{"formula": "A15 Nb3Sn", "sg": "Pm-3n", "case": "Pb substituting for Sn, 1 in 8", "xc": "PBEsol", "lattice constant a [Å]": 5.265, "mean distance from the doped site to its 12 nearest neighbours [Å]": 2.973, "change in volume per atom [%]": 0.358}
{"formula": "triclinic Ga₄B₂Sb₅P", "sg": "P1", "xc": "LDA", "mean distance from Sb to its nearest neighbour [Å]": 2.289}
{"formula": "triclinic AlIn₅P₂As₃Sb", "sg": "P1", "xc": "PBEsol", "remark": "doubtful: the gap is so narrow that the bands may be crossed or inverted", "theoretical band gap [eV]": 0.06}
{"formula": "trigonal barium zirconium trisulfide", "sg": "P3m1", "case": "(112̄0) surface, thickness t = 4.5 Å", "xc": "PET-OMat-S (machine-learned potential)", "surface energy [J/m2]": 0.10}
{"formula": "tetragonal IrCoAl₂", "sg": "P4/mmm", "case": "(110) surface, thickness t = 4.1 Å", "xc": "PBEsol", "surface energy [J/m2]": 2.44}
{"formula": "tetragonal Ga₂AlPAs₂", "sg": "I4̄m2", "case": "(100) surface, thickness t = 5.9 Å", "xc": "PW91", "theoretical smallest direct gap [eV]": 0.695}
{"formula": "tetragonal LiSc₂Ga₂", "sg": "P4/mbm", "case": "(100) surface, thickness t = 6.9 Å", "xc": "PBE", "work function [eV]": 3.40}
{"formula": "rhombohedral In₇PAs₆", "sg": "R3", "case": "v_In⁰ (site 1 of 3), 28-atom supercell, elemental reference states", "xc": "PBEsol", "formation energy [eV]": 3.55}
{"formula": "rhombohedral Cs₂PtCl₃I₃", "sg": "R3m", "xc": "PBE", "lattice constant a [Å]": 8.033, "lattice constant c [Å]": 19.37, "density [g/cm³]": 4.364, "mean distance to the nearest neighbour [Å]": 2.813, "shortest distance between two atoms [Å]": 2.397}
{"formula": "monoclinic VSnS₄", "sg": "C2/m", "case": "2D sheet, number of layers: 2", "xc": "rVV10", "mean distance to the nearest neighbour [Å]": 2.413, "height between the outermost atoms [Å]": 8.589, "mean spacing of the layers [Å]": 5.636}
{"formula": "orthorhombic GaTeCl", "sg": "Pnnm", "case": "2D sheet, number of layers: 2", "xc": "r2SCAN+D3(BJ)", "hole mass (harmonic mean over directions) [m_e]": 0.326}
{"formula": "tungsten(IV) sulfide", "case": "As_S in a sheet, 7.14% As doping", "xc": "HSE06", "remark": "doubtful", "work function [eV]": 6.07}